DFT results

According to r²SCAN+rVV10, orthorhombic Si2CGe (Pmm2) has a DOS near E_F (about ±0.2 eV) of 0.068 states/eV per atom.
At the DFT-PBEsol level, tetragonal Ba2CaReS6 (barium calcium rhenium sulfide) (I4/m) (-3% strain along [001], no Poisson relaxation) shows a DOS near E_F (about ±0.2 eV) of 0.467 states/eV per atom, an elastic strain energy of 8.357 meV/atom and a uniaxial stress σ (positive in tension) of -3.728 GPa.
At the WC level, a sheet of TaSe2 (+2% uniaxial strain in its plane, at right angles to a shortest lattice vector) shows a DOS near E_F (about ±0.2 eV) of 0.797 states/eV per atom, an elastic strain energy of 3.640 meV/atom and a 2D uniaxial stress σ (positive in tension) of 1.781 N/m.
According to DFT-PBE, orthorhombic HfTaSiGe (Pmmm) has a DOS near E_F (about ±0.2 eV) of 0.416 states/eV per atom.
At the DFT-PBEsol level, monoclinic Au3Ag5 intermetallic (Pm) (under uniaxial strain of -1% in the [100] direction) shows a DOS near E_F (about ±0.2 eV) of 0.276 states/eV per atom, an elastic strain energy of 0.424 meV/atom and a uniaxial stress σ (positive in tension) of -0.814 GPa.
According to DFT-PBEsol, hexagonal In3CuS3Te2 (P-62m) has a DOS near E_F (about ±0.2 eV) of 0.308 states/eV per atom.
According to DFT-PBEsol, monoclinic NbW4 intermetallic (C2/m) has a DOS near E_F (about ±0.2 eV) of 0.404 states/eV per atom, a polarization-averaged intraband plasma energy of 7.218 eV and a ρ_0λ averaged over transport directions of 8.894 10⁻¹⁶ Ω m².
At the DFT-r2SCAN level, orthorhombic WVN2 (tungsten vanadium nitride) (Pmm2) shows a DOS near E_F (about ±0.2 eV) of 0.465 states/eV per atom and an average Fermi velocity of 3.953 10⁵ m/s.
According to DFT-PBE, L12 Pt3In (Pm-3m) has a DOS near E_F (about ±0.2 eV) of 0.748 states/eV per atom, an average Fermi velocity of 3.956 10⁵ m/s, an arithmetic mean of the Voigt and Reuss shear moduli of 68.05 GPa, a Hill-averaged Young's modulus of 183.3 GPa, an elastic modulus C11 of 263.6 GPa and an elastic modulus C12 of 166.9 GPa.
At the SCAN level, tetragonal RuCoAl2 intermetallic (P4/mmm) shows a DOS near E_F (about ±0.2 eV) of 0.415 states/eV per atom and an average Fermi velocity of 5.180 10⁵ m/s.
According to vdW-DF-C09, 2H-NbTe2 has a DOS near E_F (about ±0.2 eV) of 1.045 states/eV per atom, an arithmetic mean of the Voigt and Reuss shear moduli of 25.68 GPa, a Hill-averaged Young's modulus of 65.09 GPa, an elastic modulus C11 of 101.0 GPa, an elastic modulus C12 of 37.45 GPa and an elastic modulus C13 of 19.63 GPa.
According to WC, tetragonal Na3In intermetallic (I4/mmm) has a DOS near E_F (about ±0.2 eV) of 0.550 states/eV per atom and an average Fermi velocity of 5.728 10⁵ m/s.